First-principles data

PBEsol ΔSCF on r2SCAN+rVV10 geometries predicts that a C atom (bonded to H and 2 C, and to Ru of the surface; one of 2 alike) of intact adsorbed thiophene on bare (0001)-oriented ruthenium surface (surface coverage 0.99 nm⁻²) (remark: not checked against measurements; at best metastable, as a reacted form is lower) has a core-level C 1s binding-energy shift (relative to C bonded to H and 2 C in gaseous thiophene, after adding the adsorbate-free surface's work function) of -0.84 eV.
PBE0-D3(BJ) gives gaseous GeBr3 a μ of 0.86 D, a highest occupied molecular orbital eigenvalue, ε_HOMO of -7.28 eV, a calculated ε_LUMO − ε_HOMO of 2.60 eV, a zero-point vibrational energy of 6.8 kJ/mol, a standard molar entropy at 298 K of 367 J/(mol K) and a harmonic vibrational frequency of the most intense IR band of 307 cm^-1.
DFT (r2SCAN) predicts that a Zn atom (bonded to 4 O; 3.30 Å from the defect) at an O vacancy holding one H (charge -1; as H on metal; the missing O was bonded to 2 Ga and 2 Zn; nearest metals Zn at 1.3 Å, Zn at 1.6 Å, Ga at 2.3 Å, In at 2.8 Å and Ga at 3.2 Å) in a-InGaZnO4 cooled at a rate of 3 × 10¹² K/s (remark: such values missed their lab check; a learned potential made the glass; it may ionize in a larger cell; metals trap two of the electrons, and in HSE06 such forms are almost never as stable as charge +1) has a ⁶⁷Zn quadrupole coupling C_Q (eQV_zz/h) of -14.3 MHz and an asymmetry parameter of the nuclear quadrupole interaction of 0.68.
transition-state theory on PBEsol gives Ru/V(110) (single adatom) (remark: the same calculation in r2SCAN+rVV10 missed its lab check on barriers) a rate constant k_hop(25 °C) per path, easiest direction of 1.2e+06 s⁻¹, a rate constant k_hop(100 °C) per path, easiest direction of 2.1e+07 s⁻¹, a rate constant k_hop(250 °C) per path, easiest direction of 5.3e+08 s⁻¹ and a rate constant k_hop(400 °C) per path, easiest direction of 3.2e+09 s⁻¹.
r2SCAN+rVV10 predicts that a surface Si atom (bonded to F and 2 N, and to O of the adsorbate; 0.7 Å below the adsorbate-free surface's top heavy atom) beside reacted H2O (split into OH (on Si) and H (on N)) on amorphous Si3N4 with 4.3 F and 4.3 NH per nm² (surface coverage 0.86 nm⁻²) (remark: one small patch, and a learned potential made the glass; the surface is metastable, as it has a lower form; other products may be lower) has a r(Si-F) of 1.59 Å, a r(Si-N) of 1.74 Å and a Si(surface)-O(adsorbate) bond distance of 1.63 Å.
BEEF-vdW on rev-vdW-DF2 geometries gives an ordered monolayer of the carboxylic acid C13H26O2 (R-COOH → RCOO* + H*, R = dodecyl, H* on a surface anion) on clean (101) facet of anatase-phase TiO2 (surface density 2.58 molecules per nm², 1 in each cell) (remark: not checked against measurements) an energy of reaction per attached molecule starting from the unfunctionalised substrate and the gas (negative if downhill) of -1.69 eV.
DD-r2SCAN gives a substitutional Pd impurity at the Al site (PdAl) in α-Al2O3 [R-3c, no. 167] (lowest formation energy configuration for each q) (remark: not checked against measurements) a charge-state transition level (0/-) referenced to the VBM of 4.37 eV, a pressure coefficient of the energy separation from the VBM up to the (0/-1) level of 22 meV/GPa and a linear pressure coefficient of E_CBM − ε(0/-1) of 28 meV/GPa.
ωB97M-V//ωB97X-D3(BJ) predicts that the gas-phase dissociation RuCp2 → RuCp + Cp (remark: not checked against measurements) has a bond cleavage energy at 0 K of 5.85 eV.